r2SCAN+rVV10 with HSE06 band edges predicts that Fm-3m BaS(100) on P63/mmc TlInS2(0001) has a valence offset (film less substrate) of -1.12 eV and a conduction offset (film less substrate) of 1.16 eV.

r2SCAN+rVV10 with HSE06 band edges predicts that orthorhombic molybdenum trioxide (100) grown on monoclinic tantalum pentoxide (110) has a valence offset (film less substrate) of -2.15 eV and a conduction offset (film less substrate) of -3.63 eV.

HSE06 with r2SCAN's spin-orbit shift predicts that monolayer magnesium bromide stacked on monolayer palladium diselenide has a computed lower sheet's gap of 2.25 eV and a computed upper sheet's gap of 5.90 eV.

r2SCAN+rVV10 predicts that orthorhombic sodium tetrafluoroaluminate (010)/trigonal silica(10-10) has a shortest distance across of 1.71 Å and an interface dipole of -3.44 eV.

r2SCAN+rVV10 with HSE06 band edges gives cubic SiGe(110) grown on hexagonal Ba4Ta2O9(0001) a valence offset (film less substrate) of 3.16 eV and a conduction offset (film less substrate) of -1.43 eV.

r2SCAN+rVV10 gives P-4m2 CdZnTe2(100) [zincblende (110)] on Fd-3m C(110) a shortest distance across of 2.02 Å.

r2SCAN+rVV10 gives cubic TmMg(100)/rhombohedral antimony(0001) a work of separation of 2.43 J/m², a shortest distance across of 2.88 Å and a contact potential of -1.12 eV.

r2SCAN gives the (12-32) surface of Mg3MoO6 (R-3) (remark: perhaps lowered by a distortion) a surface energy of 1.04 J/m².

r2SCAN+rVV10 predicts that cubic ceria(110)/rhombohedral bismuth ferrite (11-20) has a work of separation of 1.88 J/m², a shortest distance across of 2.19 Å and an interface dipole of -2.51 eV.

r2SCAN+rVV10 with HSE06 band edges predicts that R-3c FeBO3(0001) on Fm-3m K2Se(111) has a valence offset (film less substrate) of -2.24 eV and a conduction offset (film less substrate) of -1.47 eV.

r2SCAN+rVV10 with HSE06 band edges gives the tetragonal pentatungsten trisilicide (110)/orthorhombic CaNb2O4(011) interface (remark: this method failed a lab check: a barrier's change between two metals on one substrate) an electron barrier of 1.69 eV and a hole barrier of 0.403 eV.

r2SCAN+rVV10 predicts that palladium(111)/hafnium oxide (−111) (baddeleyite structure) has a spacing of 1.65 Å.

r2SCAN+rVV10 gives cubic tantalum carbide (100)/mullite-type Bi2Al4O9(010) a shortest distance across of 1.95 Å and an interface dipole of 0.319 eV.

r2SCAN+rVV10 with HSE06 band edges predicts that cubic dysprosium oxide (110) grown on cubic potassium oxide (110) (remark: 4f levels left out) has a valence offset (film less substrate) of -1.80 eV and a conduction offset (film less substrate) of 0.474 eV.

r2SCAN+rVV10 with HSE06 band edges gives hexagonal boron nitride (0001) grown on tetragonal copper aluminum disulfide (101) a valence offset (film less substrate) of -0.310 eV and a conduction offset (film less substrate) of 2.07 eV.

r2SCAN+rVV10 predicts that tetragonal lanthanum oxychloride (001)/rhombohedral thallium antimony telluride (10-14) has a work of separation of 0.266 J/m², a shortest distance across of 3.40 Å and an interface dipole of -0.0418 eV.

r2SCAN+rVV10 gives palmierite-type strontium orthovanadate (01-12)/tetragonal copper indium sulfide (110) a work of separation of 0.955 J/m², a shortest distance across of 2.12 Å and an interface dipole of -1.52 eV.

r2SCAN+rVV10 gives Fm-3m Al(100) on R-3m CuGaO2(01-12) (remark: this method failed a lab check: work of separation) a work of separation of 1.30 J/m².

r2SCAN+rVV10 with HSE06 band edges gives Pnma PtSi(101) on P21/m ZrSe3(001) (remark: this method failed a lab check: a barrier's change between two metals on one substrate) an electron barrier of 0.198 eV and a hole barrier of 0.748 eV.

r2SCAN+rVV10 with HSE06 band edges gives HfSSe on Mo0.75W0.25S2 (remark: this method failed a lab check: barrier for holes) a hole barrier from the lower sheet into the upper of 0.0371 eV.

r2SCAN+rVV10 gives hexagonal lanthanum(0001)/tetragonal ditantalum silicide (112) a work of separation of 2.89 J/m², a shortest distance across of 2.91 Å and a contact potential of -0.765 eV.

r2SCAN+rVV10 predicts that nickel(001)/beryllium oxide (10−10) (wurtzite structure) (remark: this method failed a lab check: a work of adhesion's change between two substrates) has a work of separation of 1.11 J/m², a work of adhesion (at most twice the metal's surface energy) of 1.11 J/m² and a contact angle of 128 degrees. In the lab, Ni on BeO shows a work of adhesion of 0.187 J/m² (liquid metal).

r2SCAN+rVV10 with HSE06 band edges predicts that the hexagonal carbon(0001)/rhombohedral In5Cl9(11-20) interface (remark: this method failed a lab check: a barrier's change between two metals on one substrate) has an electron barrier of 0.938 eV and a hole barrier of 2.74 eV.

r2SCAN+rVV10 predicts that rhombohedral potassium lanthanum sulfide (10-14)/cubic strontium titanate (100) has a work of separation of 0.804 J/m², a shortest distance across of 2.43 Å and an interface dipole of -0.350 eV.

r2SCAN+rVV10 predicts that BL SnPO3F (remark: this method failed a lab check: normal stiffness) has a normal stiffness of 65.7 GPa/nm.

r2SCAN+rVV10 with HSE06 band edges predicts that rhombohedral antimony telluride (0001) grown on tetragonal Zr3GeO8(001) has a valence offset (film less substrate) of 3.76 eV and a conduction offset (film less substrate) of -1.74 eV.

r2SCAN+rVV10 gives 1L hafnium disulfide on an osmium(0001) electrode a unrelaxed work of separation of 1.36 J/m², a spacing of 2.28 Å, a work function of the contact of 5.46 eV and a change of vacuum level on adding the sheet of -0.333 eV.

r2SCAN+rVV10 gives monoclinic PbTi3O7(100)/cubic gallium phosphide (110) a work of separation of 1.00 J/m², a shortest distance across of 1.85 Å and an interface dipole of -1.16 eV.

r2SCAN+rVV10 with HSE06 band edges predicts that MgBr2 on HfS2 (remark: this method failed a lab check: barrier for holes) has a hole barrier from the lower sheet into the upper of 1.15 eV.

r2SCAN+rVV10 with HSE06 band edges predicts that rhombohedral germanium telluride (11-20) grown on cubic indium arsenide (110) has a valence offset (film less substrate) of 0.624 eV and a conduction offset (film less substrate) of 1.04 eV.

HSE06 gives BaCdO2 (Pnma) a computed band gap of 2.29 eV.

r2SCAN gives ZnIn2GeN4 (I-42m) a volume of 13.4 Å³ per atom.